First-principles data

compound & symmetry & functional & V/N [A^3/atom] \\
\hline
Ba2ZnGe & R3m, rhombohedral & r2SCAN+rVV10 & 37 \\